We ran r²SCAN+rVV10 on the reaction O-H* + HfCl4 → O-HfCl3* + HCl (first ligand exchange) on amorphous InGaZnO4 with 6.9 OH per nm² (1.16 nm² cell) (remark: one patch of a glass that a learned potential made) and found that its transition-state interatomic distance of the H–Cl bond made in the reaction is 1.47 angstrom, its transition-state interatomic distance of the Hf–O bond made in the reaction is 1.96 angstrom, its transition-state interatomic distance of the O–H bond broken in the reaction is 1.30 angstrom, its transition-state interatomic distance of the Hf–Cl bond broken in the reaction is 3.47 angstrom and its minimum possible magnitude of the imaginary frequency at the saddle point is 214 cm^-1.
We ran ωB97M-V/SMD//B3LYP-D4 on the aqueous cleavage of the Si-Ge bond of SiH2(GeH3)-GeH3 (a cluster model of SiGe) by HF (3 further explicit waters, etchant at 1 mol/L, associative path) (remark: this method missed its lab check; the change with temperature is unreliable; ωB97M-V's barriers for Ge and SiGe are far above those from measured etch rates) and found that its Gibbs free energy barrier at 80 °C (largest rise from the reactants or any preceding minimum) is 99.6 kJ/mol and its per-bond log10 TST rate (rate in s⁻¹) for 1 M etchant at T = 80 °C is -1.9.
When an O atom (bonded to 2 In and 2 Zn; 2.64 Å from the defect) at an O vacancy (charge +2; the missing O was bonded to 1 In and 4 Zn; nearest metals Zn at 2.0 Å, Zn at 2.0 Å, In at 2.3 Å, Zn at 2.8 Å and Zn at 2.9 Å) in amorphous In-Zn oxide (In:Zn = 1:3) is calculated with r2SCAN (remark: not checked against measurements; a learned potential made the glass; without the cell's charged background, about 0.2 eV higher per unit of positive charge; with the core hole its sign may differ), the ΔEB(O 1s, initial state) with respect to the pristine-film O average is 0.39 eV and the change in the atom's initial-state O 1s binding energy on introducing the defect is 0.16 eV.
When an O atom (in O3Ru; bonded to Ru, and to Ti of the surface; one of 3 alike) of the adsorbed product of the step RuO4 → RuO3* + O* on clean TiN(100) (θ = 0.86 nm⁻²) is calculated with RPBE ΔSCF on r²SCAN+rVV10 geometries (remark: not checked against measurements; may be in another magnetic state; the product may have lower forms), the ΔBE(O 1s) vs. O bonded to Ru in RuO₄(g) (adsorbate-free surface work function Φ added) is -7.13 eV.
We ran r²SCAN on r²SCAN+rVV10 geometries on a surface Al atom (bonded to 4 O; 2.9 Å below the adsorbate-free surface's top heavy atom) beside reacted CF2 (turned into CH2F2O (with H2O from the slab, with no bond to the surface)) on a-Al₂O₃ with OH coverage of 7.2 nm⁻² (θ = 0.90 nm⁻²) (remark: one small patch, and a learned potential made the glass; the surface is metastable, as it has a lower form; other products may be lower) and found that its atoms-in-molecules (AIM) charge on Al in the ground state is 2.48 e and its Bader charge of Al with the core hole (hole charge included) is 2.94 e.
When a P4mm BaTiO₃(001) ferroelectric capacitor with SrO-terminated SrRuO₃(001) top and bottom electrodes in short circuit (17 cation layers, TiO₂-terminated, -1% biaxial strain, cubic perovskite SrRuO₃ strained to match the film, abrupt interfaces, single domain, layers numbered from the interface the polarization points away from) is calculated with r²SCAN+rVV10 (remark: not checked against measurements), the DOS(EF) of cation plane 7 is 5.2e-07 per eV per cation, the DOS(EF) of cation plane 8 is 1.1e-08 per eV per cation, the DOS(EF) of cation plane 9 is 3.2e-07 per eV per cation, the DOS(EF) of cation plane 10 is 1.7e-08 per eV per cation, the DOS(EF) of cation plane 11 is 4.1e-06 per eV per cation and the DOS(EF) of cation plane 12 is 3.5e-07 per eV per cation.
We ran PBEsol on an anatase TiO₂ supercell of 16 formula units with 1 Ti replaced by Ba and 1 O vacancy (most stable configuration found, cell and ions fully relaxed, P1 symmetry, ideal anatase axes (a ≤ b), single-domain response at fixed strain, T = 0 K) (remark: the same calculation in r2SCAN+rVV10 missed its lab check; the anatase cell is partly reconstructed; functionals disagree on whether it's polar; the cell is polar, so this may be a frozen ferroelectric's response) and found that its Tr(ε_static)/3 is 50.0, its εs along a is 66.4, its static permittivity εb is 54.8 and its static εr along c is 28.9.
When interstitial lithium (Liᵢ) diffusion in cubic boron monoarsenide (path: the lowest for long-range travel, charge +1) is calculated with r2SCAN (remark: not checked against measurements), the activation energy for migration under hydrostatic strain, volume change -1.5% is 1.425 eV, the activation energy for migration under hydrostatic strain, volume change +1.5% is 1.351 eV, the diffusion barrier with -2% equibiaxial strain applied in the (001) plane (most favourable orientation) is 1.460 eV, the diffusion barrier with +2% equibiaxial strain applied in the (001) plane (most favourable orientation) is 1.309 eV, the activation energy for migration in the most favorable orientation, uniaxially stressed along [110] to -1% strain is 1.382 eV and the activation energy for migration in the most favorable orientation, uniaxially stressed along [110] to +1% strain is 1.347 eV.
When the band of the antisymmetric Si-O stretch of O bonded to two Si (one mode per cell) at the reacting site after the step O-SiH2I* + H2O → O-SiH2(OH)* + HI (earlier: SiH2I2 binds at O-H and loses I as HI) on hydroxylated (101) face of α-cristobalite SiO₂ with 4.9 OH nm⁻² present as single silanols (A_cell = 1.6 nm²) is calculated with rev-vdW-DF2 (remark: the product may have lower forms), the average interatomic distance in the bonds that stretch is 1.623 angstrom.
We ran PBEsol on a single Co adatom on the Ta(110) surface whose outermost layer is one-quarter Al (remark: the same calculation in r2SCAN+rVV10 missed its lab check on metal adatoms; the added element's arrangement is assumed) and found that its adsorption energy relative to the free atom (negative = bound) is -5.458 eV.
We ran DD-PBE0 on HSE06 geometries on P on O's site in MgO [Fm-3m] (charge +2, spin 1/2, about C2 symmetry, nucleus: P with 1 O at 1.74 Å and 4 Mg at 2.24 to 2.41 Å, part of the defect and with the most spin) (remark: this charge is never the stable one; the isotropic part lacks core polarization) and found that its ³¹P isotropic hyperfine interaction a_iso is 88.9 MHz and its dipolar ³¹P hyperfine coupling T (A∥ = A_iso + 2T) is 271 MHz.
We ran transition-state theory on r²SCAN+rVV10 on the reaction Si-O + H2O → Si-OH + H-O of one molecule with one Si-O bond in Hf₂Si₂O₅N₂ (amorphous) (one bond picked for low ETS, r = 1.64 Å, attacked Si coordination: 3 O + 1 N, leaving O coordination: 1 Si + 2 Hf at 90°/138° to the bond) (remark: not checked against measurements; a learned potential made the glass; other bonds change too; the search is unsure in glasses with a metal; includes the molecule's move from another atom, where it may react more easily; the attacked bond doesn't fully break; no tunnelling or back reaction) and found that its log10(k/s⁻¹) at 400 °C, with the molecule already next to the bond is 8.7 and its log10(k/s⁻¹) at 900 °C, with the molecule already next to the bond is 10.7.
When the aqueous cleavage of the Si-O bond of Si(CH3)2(OH)-OSiH3 (a cluster model of a low-k organosilicate) by F⁻ (3 further explicit waters, etchant at 1 mol/L, associative path) is calculated with ωB97M-V/C-PCM//B3LYP-D4 (remark: this method missed its lab check; the change with temperature is unreliable), the per-bond log10 TST rate (rate in s⁻¹) for 1 M etchant at T = 80 °C is 0.2.
When the aqueous conversion of [LaF3(H2O)5] (distorted dodecahedral, singlet) to [LaF3(H2O)3] (octahedral, singlet) (balancing H2O in the liquid state) is calculated with ωB97M-V/SMD//B3LYP-D4 with no outer waters (remark: not checked against measurements), the standard ΔG at 25 °C is -14.5 kJ/mol.
When perovskite SrTiO₃:C (1 C_Ti per 8 f.u.) (stress-free, space group P1, pseudocubic axes a ≤ b ≤ c, single domain at 0 K and fixed strain) is calculated with PBEsol (remark: the same calculation in r2SCAN+rVV10 missed its lab check; the cell is polar, so this may be a frozen ferroelectric's response; omits the quantum motion that keeps real SrTiO3 non-polar), the Tr(ε_static)/3 is 111, the εs along a is 147, the static permittivity εb is 88.1 and the static εr along c is 96.5.
We ran r2SCAN on a freestanding 1.24-nm-thick (110)-oriented thin film of ruthenium monosilicide [Pm3̄m, cubic] (6 monolayers) (remark: not checked against measurements) and found that its formation energy per atom relative to the parent bulk crystal at 0 K is 0.210 eV per atom and its energy relative to bulk, normalised to the nominal surface area (T = 0 K) is 1.68 J m⁻².
We ran r²SCAN-D4//ωB97X-D3(BJ) on the gas-phase reaction CH3CH2SH + Si(O)(OSiH3)3 → CH2CH2SH + Si(OH)(OSiH3)3 (second reactant: a molecular model of a non-bridging oxygen, which is an Si-O radical; surface modeled: silica) (remark: not checked against measurements) and found that its ΔH_rxn at 298 K is -91.9 kJ/mol.
When an O vacancy near the interface of SiO₂ on the polar faces of 4H-SiC (2.5 Å from the C-face 4H-SiC (0001̄) interface (interface 2) into the amorphous SiO₂, bonded to 2 Si) is calculated with HISS (remark: one site in one model; shallow levels aren't counted), the equilibrium charge state for EF = E_VBM of 4H-SiC is 2 e and the thermodynamically stable charge state with the Fermi level at the 4H-SiC CBM is 0.00 e.
We ran PBE0-D3(BJ)//ωB97X-D3(BJ) on the gas-phase reaction RuCp2 + SiCl(OSiH3)3 → RuCpCl + Si(OSiH3)3(cyclo[CHCHCHCHCH]) (second reactant: a molecular model of a chloride; surface modeled: silica) (remark: not checked against measurements; the saddle lies below the separated products) and found that its Δ‡H at 298 K (singlet PES, referenced to separated reactants) is 211.5 kJ/mol.
We ran a mean-field microkinetic model on RPBE//rev-vdW-DF2 (worse than guessing on published processes) on thermal ALD of Ru on Ru(10-15) from Ru(Me-amd)2(CO)2, then H2O (doses: 10 Pa for 2 s then 100 Pa for 10 s, with 5 s purges, Me-amd: N,N'-dimethylacetamidinate) (remark: this model missed its lab check; every site acts as a step edge in the model; the precursor already loosens a ligand as it lands; the model has no sink for the precursor's carbon, so any that stays limits growth; no sign that the precursor is stable; the window has gaps; near this end, growth that counts as self-limited may still rise with the dose) and found that its upper temperature limit of the ALD window (scanned from 50 to 400 °C) is 400 °C.
When polar o-ZrO₂ with 6.25% of the cations replaced by Ge ((001) thin film, in-plane biaxial strain +2%, one Zr₃₀Ge₂O₆₄ quasirandom supercell, homogeneous ferroelectric switching with the path passing through the tetragonal polymorph) is calculated with HSE06 on r²SCAN+rVV10 geometries, the theoretical band gap (at the transition state) is 5.50 eV.
When an unsaturated bond on a Si atom bonded to three O atoms, close to the interface of SiO₂ on Si₀.₅Ge₀.₅(001) strained to match Si (3.6 Å into the amorphous SiO2 from interface 2, total charge 0, reaction: Si• + HCl → Si-Cl + H) is calculated with LC-ωPBE (remark: one path at one site in one model; an end point may not be fully relaxed; not checked against measurements), the ETS − EIS is 0.66 eV, the Ea,rev is 1.09 eV and the ΔE_rxn is -0.43 eV.
When In-doped wurtzite AlN with In on 25% of cation sites, filling adjacent (0001) planes one after another (supercell of Al₃₆In₁₂N₄₈, σij = 0 for all components) is calculated with r2SCAN (remark: the same calculation in r2SCAN+rVV10 missed its lab check), the electromechanical coupling coefficient k_t² is 3.8 %.
We ran harmonic transition-state theory on RPBE//rev-vdW-DF2 on HCN* → CN* + H* on Hf/N-terminated HfN(100) (remark: the program warned about an electronic state) and found that its decadic logarithm of the forward rate coefficient in s⁻¹ at 200 °C is 5.4, its decadic logarithm of the forward rate coefficient in s⁻¹ at 300 °C is 6.8, its decadic logarithm of the forward rate coefficient in s⁻¹ at 400 °C is 7.8 and its log10 of the reverse rate constant in s⁻¹ at 300 °C, per site at unit coverages is 0.6.
We ran HSE06 on r²SCAN geometries on 3C-SiC (F-43m) with As on 6.25% of the Si sites (3.0×10²¹ cm⁻³) (periodic array of neutral dopants, at the undoped r2SCAN lattice, no spin-orbit coupling) (remark: not checked against measurements) and found that its carrier group velocity at the Fermi surface divided by that of the pristine host band, corrected for the array's zone folding is 0.99, its band-unfolding weight on the Fermi surface is 99 %, its proportion of the band's wavefunction weight on As sites at E = EF is 7.8 % and its wavefunction weight of the undoped band on the replaced atom at kF is 4.7 %.
We ran harmonic transition-state theory on rev-vdW-DF2 on the reaction NH2* + O* → NH* + OH* on Mo/N-terminated β-Mo2N(001) (remark: this method missed its lab check on barriers) and found that its log10 of the forward rate constant in s⁻¹ at 200 °C, per site at unit coverages is 2.4, its log10 of the forward rate constant in s⁻¹ at 300 °C, per site at unit coverages is 4.2, its log10 of the forward rate constant in s⁻¹ at 400 °C, per site at unit coverages is 5.5 and its log10 of the reverse rate constant in s⁻¹ at 300 °C, per site at unit coverages is 4.5.
We ran ωB97X-D3(BJ) on gaseous TaI4⁻ (triplet, anion of: tantalum tetraiodide) and found that its central atom–ligand distance d(Ta–I) is 2.673 angstrom, its smallest I–Ta–I valence angle is 109 degrees and its ∠(I–Ta–I)_max is 110 degrees.
We ran harmonic transition-state theory on r²SCAN+rVV10//rev-vdW-DF2 on loss of one H atom from adsorbed NH₂ to the surface, forming NH* and H*, on Al-terminated Al₃Ti(110) (remark: the same calculation in rev-vdW-DF2 missed its lab check on barriers) and found that its decadic logarithm of the forward rate coefficient in s⁻¹ at 200 °C is 4.5, its decadic logarithm of the forward rate coefficient in s⁻¹ at 300 °C is 6.0, its decadic logarithm of the forward rate coefficient in s⁻¹ at 400 °C is 7.1 and its log10 of the reverse rate constant in s⁻¹ at 300 °C, per site at unit coverages is 4.0.
We ran ωB97M(2)//PBE0-D3(BJ) on the gas-phase reaction CoCp(cod) → Co(cod) + Cp (cod: 1,5-cyclooctadiene) (remark: not checked against measurements; far from the other functionals) and found that its DH_298 (bond dissociation enthalpy) is 523.1 kJ/mol.
When gaseous Si(iBu)F3 is calculated with PBE0-D3(BJ), the permanent electric dipole moment is 2.70 D, the E_HOMO is -9.27 eV, the theoretical HOMO–LUMO gap is 8.94 eV, the vibrational zero-point energy is 346.0 kJ/mol, the entropy at 298 K and standard pressure is 410 J/(mol K) and the harmonic frequency of the strongest IR band is 956 cm^-1.
We ran RPBE//rev-vdW-DF2 on the reaction cyclo[CH2CH2CH2CHCHCH]* → chd* + H* on Al-terminated RuAl(100) (chd: 1,3-cyclohexadiene) (remark: not checked against measurements) and found that its energy of reaction with all species adsorbed separately is 0.17 eV.
We ran r²SCAN+rVV10 on one He atom in low-k organosilicate glass (SiCOH) with a 1:3 CH3:Si ratio (Si₃₀C₁₀O₅₅H₃₀ supercell) (at the bottleneck found in one amorphous cell, encircled by 13 Si and 13 O atoms, centered 1.6 Å from the closest unperturbed network atom, He and H making the closest contact at 2.15 Å) (remark: not checked against measurements; the glass is a bond-switching model) and found that its overall permeation barrier along the optimal minimum-energy path (MEP) through the glass, referenced to the isolated gas species is 0.17 eV, its diffusion activation energy ED (maximum along the most favourable pathway through the glass, measured from the most stable site) is 0.20 eV and its ZPE correction to the activation energy of permeation is 0.03 eV.